Calculated properties

formula	space group	system	theory	remark	result
intermediate of the gas-phase protolysis Ru(CH3)Cp(CO)2 + CH3CH2OH → Ru(CH3CH2O)Cp(CO)2 + CH4	-	singlet, in which the incoming O or N is bound to a CO's carbon, off the path	ωB97X-D3(BJ)	-	r_H–C (bond formed during the reaction) 1.14 angstrom; Mayer bond order (MBO) of the H–C bond created during the reaction 0.82
bare C-type (bixbyite) Y2O3(111)	-	etch step PF3(g) → F (on 3 Y) + PF2 (on 1 O and 1 Y) (PF3 breaking its P-F bond), simulation cell of 1.94 nm²	rev-vdW-DF2//r²SCAN+rVV10	not checked against measurements	product energy relative to the separated reactants -2.79 eV
P21/c ZrO2	-	+3% biaxial strain relative to the polar phase's (011) plane, lowest-energy orientation for this phase	LDA	not checked against measurements	ΔE vs. polar Pca21 film -29.6 meV per formula unit
AlN(0001), with three F for every four top Al atoms	-	etch step *AlF2 + *N + HF(g) + H2O(g) → *AlF2-F + *N-H + H2O(g) (HF splitting its H-F bond over AlF2 and N, with H2O as the proton's relay), 1.00 nm² cell	rev-vdW-DF2//r²SCAN+rVV10	not checked against measurements; other bonds change too; the polar slab has an unscreened field; the product isn't quite the equation's	ΣE(isolated products) − ΣE(isolated reactants) 0.00 eV; reaction energy from separated reactants to adsorbed products -2.37 eV; desorption energy of the gas-phase product 2.37 eV
hexagonal HfB2 (hafnium diboride)	#191	AlB2-type, (0001)[2-1-10] shear, other stress components relaxed	r2SCAN	-	length of the most stretched Hf–B bond at 17.5% shear strain 2.759 angstrom; length of the most stretched Hf–B bond at 21% shear strain 2.819 angstrom; length of the most stretched Hf–B bond at 24.5% shear strain 2.880 angstrom; length of the most stretched Hf–B bond at 28% shear strain 2.943 angstrom; length of the most stretched Hf–B bond at 31.5% shear strain 3.008 angstrom; length of the most stretched Hf–B bond at 35% shear strain 3.072 angstrom
two-step thermal ALD of Rh on Rh(100), with a (cyclopentadienyl)dicarbonylrhodium dose followed by a NH3 dose	-	doses: 10 Pa for 2 s then 100 Pa for 10 s, with 5 s purges	a mean-field microkinetic model on optB88-vdW//rev-vdW-DF2 (worse than guessing on published processes)	this model missed its lab check; the precursor already loosens a ligand as it lands; the model has no sink for the precursor's carbon, so any that stays limits growth; saturation is unsure, as dense layers rebuild the surface; no growth of Rh, with solid C favoured; that may be false, as this functional puts deposition too far uphill	net per-cycle Rh growth at 100 °C 0.00 atoms/nm²; net per-cycle Rh growth at 200 °C 0.00 atoms/nm²; net per-cycle Rh growth at 300 °C 0.00 atoms/nm²; net per-cycle Rh growth at 400 °C 0.035 atoms/nm²
reaction OCHCH2CO* + O* → OCCH2CO* + OH* on the Ir(100) surface	-	-	harmonic transition-state theory on r²SCAN+rVV10//rev-vdW-DF2	the same calculation in rev-vdW-DF2 missed its lab check on barriers	200 °C forward rate constant per site at unit coverages, log10(k/s⁻¹) 7.5; 300 °C forward rate constant per site at unit coverages, log10(k/s⁻¹) 8.4; 400 °C forward rate constant per site at unit coverages, log10(k/s⁻¹) 9.0; log10 of the backward rate constant in site⁻¹ s⁻¹ at 300 °C and unit coverages 2.4
the reaction MoO2Cl2* → MoOCl2* + O* on Mo(321) precovered with 7.2 CO per nm²	-	1.11 nm² cell	rev-vdW-DF2	this method missed its lab check on clean surfaces' barriers; the layer rearranges into a higher form than its reference, and a lower one may exist	energy of the activated complex relative to the reactant in the gas phase -3.96 eV; transition-state energy relative to that on the clean surface, both referenced to the gas phase 1.93 eV
bare monoclinic HfO2(-111)	-	surface O atom (bonded to 3 Hf, and to Zr of the adsorbate; 0.4 Å below the adsorbate-free surface's top heavy atom) beside intact adsorbed Zr(NMe2)4, coverage 0.76 per nm²	r²SCAN ΔSCF on r²SCAN+rVV10 geometries	its lab check passed, but had no case like this	BE(O 1s) relative to E_vac of the surface prior to adsorption (single-line experimental calibration) 535.25 eV; oxygen 1s core-electron binding energy shift (ΔCEBE) from the same level in the substrate -0.24 eV; initial-state O 1s chemical shift referenced to the substrate signal -0.10 eV; final-state (screening) contribution to the O 1s binding energy shift from the substrate line -0.14 eV
ethanethiol/Cu(110) adsorption system with a bare substrate surface	-	molecularly adsorbed at 0.93 per nm²	vdW-DF2	the same calculation in r2SCAN+rVV10 missed its lab check	energy of adsorption, negative when adsorption is favorable -0.65 eV
tetragonal NbAl3 (niobium trialuminide)	#139	cobalt diffusing by the vacancy mechanism, substitutional on the Al site, paired with an Al vacancy, chemical potentials limited by the elemental phases or spontaneous vacancy formation, competing compounds neglected	RPBE on r²SCAN geometries	the same calculation in r2SCAN missed its lab check; diffusion in real samples may be far faster	Nb-rich activation energy for diffusion via equilibrium vacancies 2.80 eV; Al-rich activation energy for diffusion via equilibrium vacancies 3.36 eV
SiHCl3* → SiHCl2* + Cl* on a NiSi(111) slab (Ni/Si-terminated) with a preadsorbed Cl coverage of 6.9 nm⁻²	-	in-plane cell area 1.16 nm²	RPBE//rev-vdW-DF2	the layer rearranges into a higher form than its reference, and a lower one may exist; the clean surface was searched harder than the layer; it binds differently on the clean surface	transition-state energy relative to that on the clean surface, both referenced to the gas phase 1.95 eV
dissociation of adsorbed Si3H8 into adsorbed SiH3SiH2 and SiH3 on the Co/Si-terminated CoSi(100) surface bearing 3.4 CH2CHCH2 per nm²	-	in-plane cell area 1.17 nm²	rev-vdW-DF2	this method missed its lab check on clean surfaces' barriers; the layer rearranges into a higher form than its reference, and a lower one may exist; the barrier may be far too high, as the path may not begin at the reactant's lowest pose; a lower path, on which other bonds change too, may exist	transition-state energy relative to the separately adsorbed products 2.98 eV
amorphous In-Zn-O with In:Zn = 2:1	-	In atom (bonded to 5 O; 3.83 Å from the defect) at interstitial H (charge -1; as H on metal; nearest metals In at 1.8 Å, In at 1.9 Å, In at 3.0 Å, In at 3.4 Å and Zn at 3.7 Å)	r2SCAN	not checked against measurements; a learned potential made the glass; usually not the lowest form at this charge; includes a lasting rearrangement of the glass; without the cell's charged background, about 0.2 eV higher per unit of positive charge; with the core hole its sign may differ	In 1s XPS binding energy shift (initial-state approximation) referenced to the mean of all In sites in the defect-free film 0.42 eV; ΔEB(In 1s, initial state) with respect to the same site in the defect-free cell 0.09 eV
diamond-cubic germanium	-	Si_Ge-N_Ge, at the measured lattice, charge 0, spin 1/2, about Cs symmetry, nucleus: Ge with 4 Ge at 2.45 Å, 4.0 Å from the atom with the most spin	HSE06	the isotropic part lacks core polarization	⁷³Ge Fermi contact hyperfine interaction -15.9 MHz; ⁷³Ge axial hyperfine parameter b (defined by A∥ = a + 2b) -2.06 MHz
fcc Al Σ3(111)[1-10] symmetric tilt GB (coherent twin) with Ti solute	-	boundary loaded with 1.21 solute atoms per nm²	RPBE	the same calculation in r2SCAN missed its lab check; the solute's site lies off the boundary plane	segregation energy at the most favorable segregation site, referenced to the lowest-energy bulk Al site (negative means segregation is favorable) -0.04 eV
Ag(111) surface carrying 27.8 adsorbed hydrogen atoms per nm², with no termination before adsorption	-	removal of one surface atom as AgH(g), surface area of 0.86 nm² per cell	rev-vdW-DF2//r²SCAN+rVV10	not checked against measurements; a rebuilt layer, which a real surface needn't reach; an upper bound	energy of removal at the most favourable site found, using surface ligands where any are needed 2.74 eV
cubic indium sesquioxide	-	Tc_In, charge +2, spin 1, on the In site with 6 O at a mean 2.19 Å, about C2 symmetry, nucleus: In with 6 O at 2.10 to 2.37 Å, 3.41 Å from the atom with the most spin, mean of 2 alike	HSE06	the isotropic part lacks core polarization	Fermi contact hyperfine parameter a of ¹¹⁵In 40.1 MHz; ¹¹⁵In dipolar hyperfine coupling T (A∥ = A_iso + 2T) 1.48 MHz
amorphous In-Ga-Zn oxide (In:Ga:Zn = 10:1:1)	-	O atom (bonded to 2 In and 1 Zn; 3.39 Å from the defect) at an O vacancy (charge 0; the missing O was bonded to 3 In and 1 Ga; nearest metals Ga at 1.5 Å, In at 2.2 Å, In at 2.2 Å, In at 2.8 Å and In at 3.6 Å)	HSE06 on r²SCAN geometries	such values missed their lab check; a learned potential made the glass; the structure isn't a minimum in HSE06; includes a lasting rearrangement of the glass	¹⁷O quadrupole coupling constant (C_Q) 3.94 MHz
(101) face of alpha-cristobalite SiO2 with 2.4 O-bound trimethylsilyl groups and 2.4 OH groups per square nanometre	-	C atom (in a molecule with no bond to the surface; bonded to H, O and C) of intact adsorbed benzaldehyde, at a coverage of 0.61/nm²	r²SCAN on r²SCAN+rVV10 geometries	one of several forms of this termination; at best metastable, as a reacted form is lower	atoms-in-molecules (AIM) charge on C in the ground state 0.92 e
a shorted capacitor of wurtzite Al0.67Sc0.33N (0001) between Si-ended CoSi2(111) electrodes	-	8 cation planes thick, ordered alloy with zigzag chains of the rarer cation, fluorite-type CoSi2 strained to fit the film, abrupt single-domain model, polarized from bottom to top, with one N vacancy in the outermost layer at the top interface, one per 83 Å², neutral cell	r²SCAN+rVV10	not checked against measurements; an electrode reconstructed	energy of vacancy formation (uncorrected, N2 reservoir at 0 K) 3.79 eV; Bader electron transfer from the defect to the bottom electrode atoms 0.00; Bader electron transfer from the defect to the top electrode atoms 0.91
ZnTe	F-43m	Si on Te's site	DD-RSH-CAM	-	shortest Si–Zn separation, defect charge +1 2.42 angstrom; off-center displacement of Si (charge state +1) 0.20 angstrom
gaseous Pt(OH)(Me-amd)⁺	-	doublet, cation of: (N,N'-dimethylacetamidinato)(hydroxo)platinum	ωB97X-D3(BJ)	-	Pt–O distance 1.877 angstrom; shortest center-to-ligand Pt-N distance 1.955 angstrom; longest Pt–N distance from the central atom to a ligand 1.981 angstrom; N–Pt–N angle 64 deg; smallest nitrogen–platinum–oxygen angle 127 deg; largest ∠N–Pt–O 169 deg
an O vacancy with added 2 H near the interface of amorphous Al2O3 on ZnO(11-20)	-	0.5 Å into the ZnO from interface 1	HISS	one site in one model; not checked against measurements	total energy gain from adding 2 free H atoms, charge state +2 throughout 6.61 eV; total energy gain from adding 2 free H atoms, charge state +1 throughout 3.68 eV; total energy gain from adding 2 free H atoms, charge state 0 throughout 4.77 eV; dissociation energy into 2 free H atoms, Fermi level at the CBM of ZnO 5.21 eV
the gas-phase protolysis SiHF2N(CH3)2 + HF → SiF3N(CH3)2 + H2	-	-	CCSD(T)//ωB97X-D3(BJ)	the same calculation in ωB97M-V missed its lab check on activation energies	298 K activation enthalpy for the singlet channel measured from the separated-reactant asymptote 113.4 kJ/mol
SnO2:I (P42/mnm, 3.12% of the O sublattice, [I] = 1.7×10²¹ cm⁻³)	-	dopants neutral and periodically arranged, cell fixed at undoped r2SCAN, Wyckoff site symmetry m, no SOC	HSE06 on r²SCAN geometries	not checked against measurements; the host is distorted throughout the cell; another form is close in energy, and other methods may prefer it	Fermi energy measured from the bottom of the conduction band for rigid filling of the undoped host bands with as many electrons 1.620 eV; Fermi-level DOS of the undoped crystal in the rigid-band approximation (RBA) at the same electron density n 2.1e+21 per eV per cm³
Al(CH3)3 adsorbed on Al/Sc-terminated Al3Sc(111) precovered with 2.5 Me-amd per nm²	-	2.03 nm² cell, Me-amd: N,N'-dimethylacetamidinate	RPBE//rev-vdW-DF2	the same calculation in rev-vdW-DF2 missed its lab check on clean surfaces; the layer rearranges into a higher form than its reference, and a lower one may exist; the clean surface's cell may differ in width	E_ads − E_ads(clean surface), positive if weaker 0.60 eV
reaction 5 MoOCl4(g) + 13/2 Si2H6(g) → Mo5Si3(s) + 5 SiCl4(g) + 5 SiO(g) + 39/2 H2(g)	-	-	r²SCAN+rVV10//rev-vdW-DF2	this method missed its lab check, putting depositions too far uphill	ΔEel for the reaction -9.05 eV; free energy of reaction, ΔGr, at 200 °C and a partial pressure of 1 bar for each gas -19.19 eV; free energy of reaction, ΔGr, at 300 °C and a partial pressure of 1 bar for each gas -21.10 eV; free energy of reaction, ΔGr, at 400 °C and a partial pressure of 1 bar for each gas -23.03 eV
vacant O site near the boundary between non-crystalline La2O3 and non-crystalline SiO2	-	2.4 Å into the amorphous La2O3 from interface 1, total charge 0, reaction: the O vacancy + H2 → 2 H on its cations	RPBE	one path at one site in one model; a doubtful saddle; no saddle lies above both ends; a lower spin state wasn't relaxed; not checked against measurements	reverse reaction barrier 1.65 eV
the transition state of the gas-phase ligand exchange TaH(CH3)2Cl2 + AlH3 → TaH2(CH3)Cl2 + AlH2(CH3)	-	singlet path, step 2 of 2	ωB97X-D3(BJ)	-	r_Al–C (bond formed during the reaction) 2.05 angstrom; Mayer bond order (MBO) of the Al–C bond created during the reaction 0.72
clean Pd(111)	-	surface Pd atom (bonded to 9 Pd, and to N of the adsorbate; 0.1 Å above the adsorbate-free surface's top heavy atom; one of 2 alike) beside the adsorbed product of the step NH3 → NH2* + H* (NH3 dissociates at a bond to H), at a coverage of 0.95/nm²	r²SCAN+rVV10	the product may have lower forms	minimum Pd–Pd bond length 2.75 angstrom; longest Pd-Pd bond distance 2.84 angstrom; Pd(surface)-N(adsorbate) bond distance 2.05 angstrom
aqueous cleavage of the Si-P bond of SiH2(OH)-PH2 (a cluster model of phosphorus-doped silicon) by HF with H3O⁺	-	1 M pre-complexed etchant, +3 explicit H2O, associative route	ωB97M-V/SMD//B3LYP-D4	this method missed its lab check; the change with temperature is unreliable	overall free-energy barrier ΔG‡ (80 °C, largest climb from the reactants or any earlier minimum) 62.5 kJ/mol; base-10 logarithm of the per-bond Eyring rate in s⁻¹ at 80 °C and a pre-associated etchant concentration of 1 mol L⁻¹ 3.6